Calculated properties

bare cubic TaN(100), distorted, reaction MoO2Cl2 → MoO2Cl* + Cl* at a full inhibitor layer of bis(dimethylamino)dimethylsilane (bound by SiMe2(NMe2)2 → SiC4H12N* + C2H6N*; 1.3 per nm²), less one molecule per cell,, in-plane cell area 1.54 nm² by rev-vdW-DF2//r2SCAN+rVV10 (remark: not checked against measurements; its electronic state is in doubt; other bonds change too; the ideal slab's distortion is peculiar to this cell) -> energy change of reaction from isolated reactants to adsorbed products -6.28 eV
4H-SiC(0001), with one OH on each top Si atom, reaction O-H* + Ru(dmbd)(CO)3 → O-Ru(CO)3(dmbd·H)* (Ru(dmbd)(CO)3 = tricarbonyl(2,3-dimethylbutadiene)ruthenium), 0.98 nm² cell, gas at 10 Pa by transition-state theory on rev-vdW-DF2//r2SCAN+rVV10 (remark: this method missed its lab check on sticking probabilities; on the hexagonally stacked one of this polytype's two terraces; the product can fall back, so it assumes a further step that takes 1 s; with estimated vibrations) -> log10(net TOF / s⁻¹) at 150 °C, without competing reactions -28.6, log10(net TOF / s⁻¹) at 250 °C, without competing reactions -26.3, log10(net TOF / s⁻¹) at 350 °C, without competing reactions -24.6, log10(net TOF / s⁻¹) at 450 °C, without competing reactions -23.4
Si0.5Ge0.5(100) with Si–Ge dimers each carrying OH on the Si and H on the Ge, the OH alternating sides along the row, reaction O-[C3H9Si]* + Hf(NMe2)4 → O-Hf(NMe2)3* + [C3H9Si]NMe2 (Hf(NMe2)4 = tetrakis(dimethylamido)hafnium) at a full inhibitor layer of (dimethylamino)trimethylsilane (bound by SiMe3(NMe2) + H* → SiC3H9* + C2H7N; 3.3 per nm²), supercell area 1.22 nm², p_gas = 10 Pa by transition-state theory on HSE06-D3(BJ)//r2SCAN+rVV10 (remark: not checked against measurements; from a constrained structure, not a true saddle; one random arrangement of the alloy; the final products' energy is unknown; with estimated vibrations) -> log10(net TOF / s⁻¹) at 150 °C, without competing reactions -40.5, log10(net TOF / s⁻¹) at 250 °C, without competing reactions -34.0, log10(net TOF / s⁻¹) at 350 °C, without competing reactions -29.6
non-crystalline HfO2 with 6.7 surface OH groups per square nanometer, reaction O-[C3H9Si]* + HfCp(OMe)3 → O-Hf(C5H5)(OMe)2* + [C3H9Si]OMe (HfCp(OMe)3 = (cyclopentadienyl)trimethoxohafnium) at a full inhibitor layer of (dimethylamino)trimethylsilane (bound by SiMe3(NMe2) + H* → SiC3H9* + C2H7N; 2.5 per nm²), in-plane cell area 1.19 nm² by HSE06-D3(BJ)//r2SCAN+rVV10 (remark: not checked against measurements; one patch of a glass that a learned potential made) -> energy change of reaction from isolated reactants to adsorbed products 0.03 eV
pristine Ru(0001), reaction C3H7ClSi* → C3H7* + ClSi* at a full inhibitor layer of trichloro(propyl)silane (bound by Si(nPr)Cl3 → SiC3H7Cl* + 2 Cl*; 1.3 per nm²), in-plane cell area 1.57 nm² by transition-state theory on optB88-vdW//r2SCAN+rVV10 (remark: r2SCAN+rVV10 missed its lab check on layers' densities and losses; a higher saddle may lie on the way; an unconfirmed saddle; the product can fall back, so it assumes a further step that takes 1 s; the products may lie far above their lowest places; with estimated vibrations) -> log10(net TOF / s⁻¹) at 150 °C, without competing reactions -4.1, log10(net TOF / s⁻¹) at 350 °C, without competing reactions -2.8
pristine W(110), reaction ZrCp(NMe2)3 → C11H22N3Zr* + H* (by C-H scission; ZrCp(NMe2)3 = (cyclopentadienyl)tris(dimethylamido)zirconium) at a full inhibitor layer of butanethiol (bound by BuSH → C4H9S* + ½ H2; 6.1 per nm²), supercell area 1.48 nm², p_gas = 10 Pa by transition-state theory on optB88-vdW//r2SCAN+rVV10 (remark: not checked against measurements; from a constrained structure, not a true saddle; the final products' energy is unknown; with estimated vibrations) -> log10(net TOF / s⁻¹) at 150 °C, without competing reactions -81.9, log10(net TOF / s⁻¹) at 250 °C, without competing reactions -67.6, log10(net TOF / s⁻¹) at 350 °C, without competing reactions -57.9
hydroxylated monoclinic ZrO2(-111), with 4.5 bridging OH per nm², (1,3-cyclohexadiene)(p-cymene)ruthenium adsorbed, 1.33 nm² cell by HSE06-D3(BJ)//r2SCAN+rVV10 (remark: not checked against measurements) -> adsorption energy of the intact molecule, negative when bound -1.48 eV
pristine Cu(111), reaction [C3H3N2]* + Ru(tmm)(CO)3 → [C3H3N2]Ru(tmm)(CO)2* + CO (Ru(tmm)(CO)3 = tricarbonyl(trimethylenemethane)ruthenium) at a full inhibitor layer of imidazole (bound by imidazole → C3H3N2* + ½ H2; 6.1 per nm²), supercell area 1.48 nm², p_gas = 10 Pa by transition-state theory on optB88-vdW//r2SCAN+rVV10 (remark: not checked against measurements; from a constrained structure, not a true saddle; with estimated vibrations) -> Arrhenius activation energy for reaction from the adsorbed state (250 °C) 2.87 eV, log10 k_fwd (k_fwd in s⁻¹, adsorbed reactant) at 250 °C -15.1, log10 of the reaction probability at 250 °C -28.3
β-Si3N4(0001) with 6.0 OH and 6.0 NH per nm², carrying the product of Mo(cht)(CO)3 → Mo(cht)(CO)2* + CO, H2 adsorbed, supercell area 1.50 nm², p_gas = 10 Pa by transition-state theory on ωB97M-V//r2SCAN+rVV10 (remark: not checked against measurements; the precursor's own reaction is doubtful; the slab has a lower form) -> base-10 logarithm of the equilibrium fractional coverage of the intact adsorbate at 250 °C, without reactions -7.5
GaN(0001) with a mixed 3:1 OH:H2O termination, one group on every top Ga atom, reaction O-H* + Hf(NMe2)4 → O-Hf(NMe2)3* + HNMe2 (with further changes of bonds; Hf(NMe2)4 = tetrakis(dimethylamido)hafnium), supercell area 1.05 nm², p_gas = 10 Pa by transition-state theory on optB88-vdW//r2SCAN+rVV10 (remark: r2SCAN+rVV10 missed its lab check on sticking probabilities; a lower path may exist; a lower, reacted state exists; other bonds change too; the polar slab has an unscreened field; the slab has a lower form) -> log10(net TOF / s⁻¹) at 150 °C, without competing reactions 3.6, log10(net TOF / s⁻¹) at 250 °C, without competing reactions 1.9, log10(net TOF / s⁻¹) at 350 °C, without competing reactions 0.6, log10(net TOF / s⁻¹) at 450 °C, without competing reactions -0.3
bare Mo(110) vs. bare amorphous HfO2, initial uptake of bis(ethylbenzene)molybdenum with no inhibitor, P_prec = 10 Pa by transition-state theory on optB88-vdW//r2SCAN+rVV10 (no better than guessing on published processes) (remark: r2SCAN+rVV10 missed its lab check on sticking probabilities; first steps on ideal surfaces, not a film's selectivity; one patch of a glass that a learned potential made; this approach missed its lab check on selectivity; uptake on Mo(110) may be too high; uptake on bare HfO2 is rough) -> base-10 logarithm of the ratio of the uptake rate on Mo(110) to that on bare HfO2 at 250 °C 7.8, base-10 logarithm of the ratio of the uptake rate on Mo(110) to that on bare HfO2 at 350 °C 7.5
amorphous SiO2 with 4.1 OH per nm², reaction [C2H3O2]* + Mo(PhEt)2 → [C2H3O2]Mo(PhEt)* + PhEt (Mo(PhEt)2 = bis(ethylbenzene)molybdenum) at a full inhibitor layer of acetic acid (bound by AcOH + OH* → C2H3O2* + H2O; 3.4 per nm²), less one molecule per cell,, 1.45 nm² cell, gas at 10 Pa by transition-state theory on optB88-vdW//r2SCAN+rVV10 (remark: not checked against measurements; from a constrained structure, not a true saddle; one patch of a glass that a learned potential made; the constraint may raise the top; the products lie above the transition state; the slab has a lower form; with estimated vibrations) -> log10 of the reaction probability at 250 °C -12.8
(0001)-oriented wurtzite ZnO with a hydroxyl-terminated surface carrying 5.6 bridged OH groups/nm², reaction Ru(dmbd)(CO)3 → Ru(dmbd)(CO)2* + CO (Ru(dmbd)(CO)3 = tricarbonyl(2,3-dimethylbutadiene)ruthenium), supercell area 1.08 nm², p_gas = 10 Pa by transition-state theory on r2SCAN+rVV10 (remark: this method missed its lab check on sticking probabilities; a lower, reacted state exists; the polar slab has an unscreened field) -> log10(net TOF / s⁻¹) at 150 °C, without competing reactions -8.2, log10(net TOF / s⁻¹) at 250 °C, without competing reactions -7.0, log10(net TOF / s⁻¹) at 350 °C, without competing reactions -6.2, log10(net TOF / s⁻¹) at 450 °C, without competing reactions -5.5
Co native oxide surface model: wurtzite CoO(0001), 5.7 OH/nm², all bridging, tricarbonyl(trimethylenemethane)ruthenium adsorbed on a full inhibitor layer of ethanol (bound by EtOH + OH* → C2H5O* + H2O; 5.7 per nm²), less one molecule per cell,, in-plane cell area 1.40 nm² by HSE06-D3(BJ)//r2SCAN+rVV10 (remark: not checked against measurements) -> adsorption energy of the intact molecule, negative when bound -0.41 eV
clean (100) surface of TiN, H2 adsorbed on a full inhibitor layer of hexafluoroacetylacetone (enol) (bound by Hhfac → C5HO2F6* + ½ H2; 2.8 per nm²), in-plane cell area 1.78 nm² by RPBE//r2SCAN+rVV10 (remark: r2SCAN+rVV10 missed its lab check on layers' densities and losses) -> adsorption energy of the intact molecule, negative when bound 0.16 eV
Si(110), with one H on each top Si atom, reaction Si-H* + Ru(dmbd)(CO)3 → Si-Ru(CO)3(dmbd·H)* (Ru(dmbd)(CO)3 = tricarbonyl(2,3-dimethylbutadiene)ruthenium), 1.25 nm² cell by rev-vdW-DF2//r2SCAN+rVV10 (remark: r2SCAN+rVV10 missed its lab check on barriers) -> surface reaction barrier starting from the adsorbed state 1.50 eV, apparent barrier (transition state vs. separated reactants) 1.06 eV